Simulation summary

crystal & system & theory & remark & result \\
\hline
solid Ba(C5Me5)2(thf)2 & molecular crystal, space group C2/c, 4 formula units per primitive cell & r2SCAN+rVV10//rev-vdW-DF2 & the same calculation in rev-vdW-DF2 missed its lab check on differences between like compounds; melting and decomposition are ignored & decimal logarithm of the saturated vapour pressure in Pa at 25 °C -13.4; decimal logarithm of the saturated vapour pressure in Pa at 200 °C -1.0; decimal logarithm of the saturated vapour pressure in Pa at 250 °C 1.0; decimal logarithm of the saturated vapour pressure in Pa at 300 °C 2.6; sublimation temperature at 1 Torr vapor pressure 557 K \\
solid In2(C6H12NO)2(Me)4 (C6H12NO has SMILES CC([O-])=NC(C)(C)C) & molecular crystal, space group P-1, hypothetical packing copied from the Al analogue & r2SCAN+rVV10//rev-vdW-DF2 & the same calculation in rev-vdW-DF2 missed its lab check on differences between like compounds; melting and decomposition are ignored & decimal logarithm of the saturated vapour pressure in Pa at 75 °C 0.7 \\
solid Cu3(C5HF6N2)3 (C5HF6N2 has SMILES FC(F)(F)c1cc(C(F)(F)F)[n-]n1) & molecular crystal, space group P-1, 2 formula units per primitive cell & r2SCAN+rVV10//rev-vdW-DF2 & the same calculation in rev-vdW-DF2 missed its lab check on differences between like compounds; melting and decomposition are ignored; a very soft mode may overstate the entropy and pressure & decimal logarithm of the saturated vapour pressure in Pa at 125 °C -5.2; decimal logarithm of the saturated vapour pressure in Pa at 175 °C -2.4; decimal logarithm of the saturated vapour pressure in Pa at 225 °C -0.2 \\
solid Ca(dme)(C5H5)2 & molecular crystal, space group Fdd2, 2 formula units per primitive cell & PBE0-D4//rev-vdW-DF2 & the same calculation in rev-vdW-DF2 missed its lab check on differences between like compounds; melting and decomposition are ignored; this method overstates metal-organics' vapor pressures, on average over tenfold & decimal logarithm of the saturated vapour pressure in Pa at 25 °C -3.2; decimal logarithm of the saturated vapour pressure in Pa at 150 °C 2.7; decimal logarithm of the saturated vapour pressure in Pa at 200 °C 4.1; decimal logarithm of the saturated vapour pressure in Pa at 250 °C 5.3; sublimation temperature at 1 Torr vapor pressure 407 K \\